First-principles data

A surface Zn atom (bonded to 3 O, and to F of the adsorbate; 1.5 Å below the adsorbate-free surface's top heavy atom) beside intact adsorbed BF3 on hydroxylated wz-ZnO(0001) (5.6 μ-OH nm⁻²) (coverage 0.92 × 10¹⁴ cm⁻²) was studied in r2SCAN on r2SCAN+rVV10 geometries (remark: the slab has an unscreened polarization field; a bond of the surface opens), where its Bader atomic charge q(Zn) in the electronic ground state equals 1.29 e and its Bader charge on core-ionised Zn, counting the hole's positive charge equals 1.89 e.